{"compound": "magnesium substituting for tungsten at the (211) twin boundary in C11b WSi2", "system": "substituting for W 1.6 Å from the boundary plane, one solute atom per 0.85 nm²", "method": "DFT-r2SCAN", "remark": "not checked against measurements", "energy change on moving the solute from a substitutional site in bulk WSi2 to the segregation site [eV]": -1.13}